Calculated properties

[r²SCAN+rVV10] film of tetragonal Ca4Sb2O(001) on trigonal SiO2(01-11): ideal work of separation = 0.764 J m⁻², shortest nearest-neighbor distance across the interface = 2.10 Å, interface dipole = -0.366 eV
[r2SCAN] GaNi3La3 [Cmcm, No. 63]: bulk modulus = 70 GPa
[r²SCAN+rVV10] film of fluorite-type NiSi2(110) on cubic Ag2O(110): shortest nearest-neighbor distance across the interface = 1.62 Å, interface dipole = 0.0368 eV
[r²SCAN+rVV10 with HSE06 band edges] hexagonal WSe2(0001)/zircon-type ZrSiO4(100): valence band offset (WSe2 relative to ZrSiO4) = 3.59 eV, conduction band offset (WSe2 relative to ZrSiO4) = -1.49 eV
[r²SCAN+rVV10 with HSE06 band edges] Fd-3m Si(110) on Pnma GdGaO3(001) (remark: 4f levels left out): valence band offset (Si relative to GdGaO3) = 2.65 eV, conduction band offset (Si relative to GdGaO3) = -2.06 eV
[r²SCAN+rVV10 with HSE06 band edges] Ia-3 Lu2O3(110) on Fm-3m HfO2(110): valence band offset (Lu2O3 relative to HfO2) = -0.395 eV, conduction band offset (Lu2O3 relative to HfO2) = -0.111 eV
[r²SCAN+rVV10] film of cubic Th3P4(110) on hexagonal MoSe2(0001): ideal work of separation = 0.431 J m⁻², shortest nearest-neighbor distance across the interface = 2.74 Å, interface dipole = -0.155 eV
[r²SCAN+rVV10] I4/mmm VNi3(101) on I41/a BaWO4(001), fit 3 (remark: this method failed a lab check: work of separation): ideal work of separation = 2.12 J m⁻²
[r2SCAN] Ca2RaO3 [P-3m1, No. 164]: calculated band gap = 2.77 eV
[r2SCAN] SnSbTe3 [P21/m, No. 11] (remark: the crystal is unstable): −ΔE for reaction with Mg(s) = 2.29 eV per Mg atom
[HSE06 + spin-orbit coupling] interface of In0.625Al0.375As0.75Sb0.25 with In0.5625Al0.4375As0.75Sb0.25 (substrate: GaSb(001)): conduction band offset (In0.5625Al0.4375As0.75Sb0.25 relative to In0.625Al0.375As0.75Sb0.25) = 0.0719 eV, valence band offset (In0.625Al0.375As0.75Sb0.25 relative to In0.5625Al0.4375As0.75Sb0.25) = 0.0673 eV, calculated band gap E_g of In0.625Al0.375As0.75Sb0.25 = 0.676 eV, calculated band gap E_g of In0.5625Al0.4375As0.75Sb0.25 = 0.816 eV
[r²SCAN+rVV10] film of orthorhombic Pt2Ge3(100) on A15 Cr3Si(110): ideal work of separation = 4.60 J m⁻², shortest nearest-neighbor distance across the interface = 2.42 Å, contact potential difference = 0.505 eV
[r2SCAN] Ga2MgSc2 [P4/mbm, No. 127], (211) slab: γ_surf = 1.33 J m⁻²
[r²SCAN+rVV10 with HSE06 band edges] SiC(110) [F-43m] with a monoclinic Co2Al9(001) overlayer, coincidence cell 4 (remark: this method failed a lab check: a barrier's change between two metals on one substrate): electron injection barrier = 0.833 eV, hole injection barrier = 1.39 eV
[r²SCAN+rVV10 with HSE06 band edges] orthorhombic Au2O3(010)/monoclinic SrNb2O6(010): valence band offset (Au2O3 relative to SrNb2O6) = 0.753 eV, conduction band offset (Au2O3 relative to SrNb2O6) = -1.26 eV
[r²SCAN+rVV10 with HSE06 band edges] P-3m1 La2O3(0001) on Cmcm Ta3N5(001): valence band offset (La2O3 relative to Ta3N5) = -1.12 eV, conduction band offset (La2O3 relative to Ta3N5) = 1.92 eV
[r²SCAN+rVV10 with HSE06 band edges] InOCl/ZrS2 heterobilayer: conduction band offset (InOCl relative to ZrS2) = 0.574 eV
[r²SCAN+rVV10 with HSE06 band edges] trigonal SnS2(0001)/rhombohedral Cs2O(0001): valence band offset (SnS2 relative to Cs2O) = -1.60 eV, conduction band offset (SnS2 relative to Cs2O) = -1.58 eV
[r²SCAN+rVV10 with HSE06 band edges] CaFI/Mo0.25W0.75Te2 heterobilayer: conduction band offset (CaFI relative to Mo0.25W0.75Te2) = 1.76 eV
[r²SCAN+rVV10] film of tetragonal CdZnTe2(100) [zincblende (110)] on orthorhombic Bi2S3(100): ideal work of separation = 0.235 J m⁻², shortest nearest-neighbor distance across the interface = 2.68 Å, interface dipole = 0.104 eV
[HSE06 + spin-orbit coupling] interface of GaSb with Hg0.125Cd0.8125Mg0.0625Se (substrate: GaSb(110)): valence band offset (GaSb relative to Hg0.125Cd0.8125Mg0.0625Se) = 1.38 eV, calculated band gap E_g of GaSb = 0.593 eV, calculated band gap E_g of Hg0.125Cd0.8125Mg0.0625Se = 1.24 eV
[r²SCAN+rVV10 with HSE06 band edges] rhombohedral CaUO4(01-12) with a hexagonal V2AlC(0001) overlayer (remark: this method failed a lab check: a barrier's change between two metals on one substrate): electron injection barrier = 0.541 eV, hole injection barrier = 3.05 eV
[r²SCAN+rVV10] film of orthorhombic IrSi(101) on tetragonal Ba2ZrO4(001): shortest nearest-neighbor distance across the interface = 1.72 Å, interface dipole = 4.34 eV
[HSE06 + spin-orbit coupling] In0.5Al0.125Ga0.375P/In0.5Al0.375Ga0.125P on GaAs(001): conduction band offset (In0.5Al0.375Ga0.125P relative to In0.5Al0.125Ga0.375P) = 0.00981 eV, valence band offset (In0.5Al0.125Ga0.375P relative to In0.5Al0.375Ga0.125P) = 0.101 eV, calculated band gap E_g of In0.5Al0.125Ga0.375P = 2.06 eV, calculated band gap E_g of In0.5Al0.375Ga0.125P = 2.17 eV